Computed values

ordered In0.2Al0.8P (space group Imm2, No. 44) was studied in DFT-r2SCAN, where its m_h* (harmonic average over directions) equals 0.467 m_e.

Ge1 H6 K2 O6 (space group R-3, No. 148) was studied in DFT-PBEsol, where its lattice parameter along the a axis equals 6.491 Å, its mass density equals 2.961 g cm⁻³ and its average distance from each atom to its closest neighbor equals 1.271 Å.

Ca1 Ge1 Pt2 Ti1 (space group I-4m2, No. 119) was studied in DFT-r2SCAN, where its calculated energy gap equals 0.00 eV.

Ca1 Ga3 La2 (space group P4/mmm, No. 123) was studied in BLYP, where its mean density of states in a window of roughly ±0.2 eV centred on E_F equals 0.841 states/eV per atom.